Simulation summary

According to PBE0-D3(BJ)//ωB97X-D3(BJ), the gas-phase dissociative ionization e⁻ + IrMe(CO) → IrMe⁺ + CO + 2 e⁻ (remark: not checked against measurements; includes a large, rough spin-orbit shift) has a thermodynamic threshold (T = 0 K) of 10.64 eV. At the RPBE//rev-vdW-DF2 level, the reaction HCOOH* + Cl* → HCOO* + HCl* on Mo(110) shows a transition-state energy relative to the separately adsorbed reactants of 1.37 eV.